Simulation summary

detailed balance with unit sticking on optB88-vdW//rev-vdW-DF2 predicts that Al(N(CH3)2)2Cp adsorbed on Al/Cu-terminated θ-CuAl2(101) (remark: the same calculation in rev-vdW-DF2 missed its lab check on binding energies; the surface itself rearranges) has a desorption rate constant at 200 °C, log10(k/s⁻¹) of -4.1, a desorption rate constant at 300 °C, log10(k/s⁻¹) of 0.2 and a desorption rate constant at 400 °C, log10(k/s⁻¹) of 3.2. detailed balance with unit sticking on optB88-vdW//rev-vdW-DF2 gives AlCl3/Rh(100) (remark: the same calculation in rev-vdW-DF2 missed its lab check on binding energies) a desorption rate constant at 200 °C, log10(k/s⁻¹) of -8.4, a desorption rate constant at 300 °C, log10(k/s⁻¹) of -4.2 and a desorption rate constant at 400 °C, log10(k/s⁻¹) of -1.2.